Computed values

TiNbN (titanium niobium nitride) (P4/nmm, tetragonal) / mBEEF / density of states within about 0.2 eV of the Fermi energy 0.425 states/eV per atom